DFT results

With DFT-PBEsol, we obtain for hexagonal hafnium mononitride (P6₃mc, no. 186) (remark: doubtful) a mean Fermi velocity of 4.142 10⁵ m/s. Calculations on orthorhombic AlB₃P₄ (Amm2, no. 38) with DFT (LDA) yield a volume of 16.9 Å³/atom.